We ran LAK on r²SCAN geometries on a Zn atom (bonded to 4 O at 1.99 to 2.11 Å) in amorphous InGaZnO4 of low density (5.53 g/cm³) (defect-free, quenched sample 3) (remark: such values missed their lab check; a learned potential made the glass) and found that its ⁶⁷Zn NQCC (C_Q) is -11.9 MHz.
We ran r²SCAN on a Zn atom (bonded to 3 O; to 4 O without the defect; 2.25 Å from the defect) at an O vacancy holding one H (charge -1; as H on metal; the missing O was bonded to 3 In and 1 Zn; nearest metals In at 1.7 Å, Zn at 2.0 Å, Zn at 2.2 Å, Zn at 2.7 Å and Zn at 3.0 Å) in a-In-Zn-O (cation ratio In:Zn = 1:3) (remark: such values missed their lab check; a learned potential made the glass; it may ionize in a larger cell; metals trap two of the electrons, and in HSE06 such forms are almost never as stable as charge +1) and found that its ⁶⁷Zn NQCC (C_Q) is 46.3 MHz and its ηQ is 0.66.